Simulation summary

harmonic transition-state theory on RPBE//rev-vdW-DF2 gives the surface reaction Ta(CH₃)₃Cl₂* + AlCl₃* ⟶ Ta(CH₃)₃Cl* + AlCl₄* on the Al-terminated Al₃Ta(110) slab (remark: an adsorbed state has a lower form, perhaps behind a barrier; the barrier may be too low, as DFT didn't follow the whole path) a log10 of the forward rate constant in s⁻¹ (200 °C, per site at unit coverages) of -0.3, a log10 of the forward rate constant in s⁻¹ (300 °C, per site at unit coverages) of 1.7 and a log10 of the forward rate constant in s⁻¹ (400 °C, per site at unit coverages) of 3.1.
harmonic transition-state theory on optB88-vdW//rev-vdW-DF2 predicts that the reaction PhEt* + O* → cyclo[C(CHCH3)CHCHCHCHCH]* + OH* on Mo(110) (PhEt: ethylbenzene) (remark: the same calculation in rev-vdW-DF2 missed its lab check on barriers) has a log10 of the forward rate constant in s⁻¹ (200 °C, per site at unit coverages) of -0.5, a log10 of the forward rate constant in s⁻¹ (300 °C, per site at unit coverages) of 1.7, a log10 of the forward rate constant in s⁻¹ (400 °C, per site at unit coverages) of 3.3 and a log10 of the backward rate constant in s⁻¹ (300 °C, per site at unit coverages) of 6.8.
harmonic transition-state theory on optB88-vdW//rev-vdW-DF2 predicts that the reaction H2* → 2 H* on Ru(0001) precovered with 3.9 C2H5 per nm² (1.02 nm² cell) (remark: the same calculation in rev-vdW-DF2 missed its lab check on clean surfaces' barriers; an adsorbed state may be short-lived) has a log10 of the forward rate constant in s⁻¹ (200 °C) of 12.0, a log10 of the forward rate constant in s⁻¹ (300 °C) of 12.2 and a log10 of the forward rate constant in s⁻¹ (400 °C) of 12.4.
harmonic transition-state theory on RPBE//rev-vdW-DF2 gives surface decomposition of CH₃CH₂CH* to CH₃CH₂C* + H* on the Si termination of TiSi₂(111) in the C54 phase a log10 of the forward rate constant in s⁻¹ (200 °C) of 7.3, a log10 of the forward rate constant in s⁻¹ (300 °C) of 8.3, a log10 of the forward rate constant in s⁻¹ (400 °C) of 9.0 and a log10 of the backward rate constant in s⁻¹ (300 °C, per site at unit coverages) of 10.0.
harmonic transition-state theory on RPBE//rev-vdW-DF2 gives the reaction chd* → cyclo[CH2CHCHCHCHCH]* + H* on Si-terminated Mo5Si3(110) (chd: 1,3-cyclohexadiene) (remark: the barrier may be too low, as DFT didn't follow the whole path) a log10 of the forward rate constant in s⁻¹ (200 °C) of 5.3, a log10 of the forward rate constant in s⁻¹ (300 °C) of 6.7, a log10 of the forward rate constant in s⁻¹ (400 °C) of 7.7, a log10 of the backward rate constant in s⁻¹ (300 °C, per site at unit coverages) of 8.4 and a log10 of the reaction probability per collision from the gas (300 °C) of -8.1.
harmonic transition-state theory on RPBE//rev-vdW-DF2 gives the reaction SiBr3N(CH3)2* → N(CH3)2* + SiBr3* on Si-terminated tetragonal WSi2(112) (remark: the saddle is mainly another motion than the bond's breaking; further bonds break past the saddle; the reactant is unbound in this method, so this means little) a log10 of the forward rate constant in s⁻¹ (200 °C) of 4.6, a log10 of the forward rate constant in s⁻¹ (300 °C) of 6.1 and a log10 of the forward rate constant in s⁻¹ (400 °C) of 7.2.
harmonic transition-state theory on RPBE//rev-vdW-DF2 gives CH₃C(CH)NCHCHNC(CH₂)CH₃* → CH₃C(CH)NCHCHNC(CH)CH₃* + H* on Al/Ni-terminated NiAl(110) a log10 of the forward rate constant in s⁻¹ (200 °C) of 11.4, a log10 of the forward rate constant in s⁻¹ (300 °C) of 11.7, a log10 of the forward rate constant in s⁻¹ (400 °C) of 11.9 and a log10 of the backward rate constant in s⁻¹ (300 °C, per site at unit coverages) of 8.4.
harmonic transition-state theory on RPBE//rev-vdW-DF2 gives SiCH₃(ads) + H(ads) → CH₄(ads) + Si(ads) on Si-terminated tetragonal MoSi₂(112) (remark: the surface itself rearranges) a log10 of the forward rate constant in s⁻¹ (200 °C, per site at unit coverages) of -8.7, a log10 of the forward rate constant in s⁻¹ (300 °C, per site at unit coverages) of -4.8, a log10 of the forward rate constant in s⁻¹ (400 °C, per site at unit coverages) of -2.1 and a log10 of the backward rate constant in s⁻¹ (300 °C, per site at unit coverages) of -5.4.
harmonic transition-state theory on RPBE//rev-vdW-DF2 gives decomposition of surface-bound cyclo[CH(SiCl)CHCHCHCH] to surface cyclopentadienyl and surface SiCl on CoSi(100) terminated by both Co and Si a log10 of the forward rate constant in s⁻¹ (200 °C) of 6.5, a log10 of the forward rate constant in s⁻¹ (300 °C) of 7.7, a log10 of the forward rate constant in s⁻¹ (400 °C) of 8.5 and a log10 of the backward rate constant in s⁻¹ (300 °C, per site at unit coverages) of 8.6.
harmonic transition-state theory on optB88-vdW//rev-vdW-DF2 gives the hydrogen-transfer step CH₃OH* + Me-amd* → CH₃O* + HMe-amd* over Ni(111) (HMe-amd: N,N'-dimethylacetamidine, Me-amd: N,N'-dimethylacetamidinate) (remark: the same calculation in rev-vdW-DF2 missed its lab check on barriers) a log10 of the forward rate constant in s⁻¹ (200 °C, per site at unit coverages) of 10.0, a log10 of the forward rate constant in s⁻¹ (300 °C, per site at unit coverages) of 10.1, a log10 of the forward rate constant in s⁻¹ (400 °C, per site at unit coverages) of 10.2 and a log10 of the backward rate constant in s⁻¹ (300 °C, per site at unit coverages) of 10.2.
harmonic transition-state theory on rev-vdW-DF2 predicts that the reaction CHCHCHCHCHCHO* → CHCHCHCHCHCO* + H* on Rh(111) (remark: this method missed its lab check on barriers) has a log10 of the forward rate constant in s⁻¹ (200 °C) of 10.7, a log10 of the forward rate constant in s⁻¹ (300 °C) of 11.1, a log10 of the forward rate constant in s⁻¹ (400 °C) of 11.5 and a log10 of the backward rate constant in s⁻¹ (300 °C, per site at unit coverages) of 7.0.
harmonic transition-state theory on optB88-vdW//rev-vdW-DF2 gives the F-transfer step from adsorbed CFCO to the Cu(111) surface, CFCO* → CCO* + F* (remark: the same calculation in rev-vdW-DF2 missed its lab check on barriers) a log10 of the forward rate constant in s⁻¹ (200 °C) of 11.0, a log10 of the forward rate constant in s⁻¹ (300 °C) of 11.5, a log10 of the forward rate constant in s⁻¹ (400 °C) of 11.8 and a log10 of the backward rate constant in s⁻¹ (300 °C, per site at unit coverages) of -2.5.